Computed values

LDA on r2SCAN+rVV10 geometries run on polar o-phase (Pca21) Hf0.5Zr0.5O2 (111) layer between two grounded Rh (111) contacts, 6 cation planes thick, ordered alloy, fcc Rh strained to fit the film, abrupt single-domain model, polarization counted from cubic fluorite, with 1/2 O removed and 1/2 N added for each outermost cation at its top interface, polarized toward the top interface (remark: not checked against measurements) finished: out-of-plane electric field in the film (negative if it opposes the polarization) = -1.6 MV/cm
TASK on r2SCAN+rVV10 geometries run on MFM capacitor at V = 0 (film: Pca21 ZrO2 (001), both electrodes: W (110)), thickness 8 cation planes, bcc W matched in-plane to the film, ideal abrupt single-domain model, P measured from the cubic fluorite reference, per outermost cation at the top interface 1/2 O taken out and 1/2 F put in, P directed at the top interface (remark: not checked against measurements) finished: out-of-plane electric field in the film (negative if it opposes the polarization) = -0.1 MV/cm